Calculated properties

crystal  case  method  remark  mean ICOHP of the intact back bonds to N, O before the modification (surface Si bonded to 1 Br of the added atoms) [eV]  mean ICOHP of the intact back bonds to N, O after the modification (surface Si bonded to 1 Br of the added atoms) [eV]
amorphous Si2N2O with 1.7 NH2, 3.4 OH and 3.4 NH per nm², after replacing 3.4 OH per nm² by Br  1.18 nm² cell  r2SCAN+rVV10  from a provisional projection; one patch of a glass that a learned potential made; the starting surface has a lower form  -8.23  -8.21